1. W4Hf3Si5 in Cm, +0.75% biaxial strain in the (001) plane: PBE atomic volume 16.9 A^3/atom
2. Cs2AgLaCl6 in Fm-3m: PET-OMAD-S (machine-learned potential) atomic volume 31.8 A^3/atom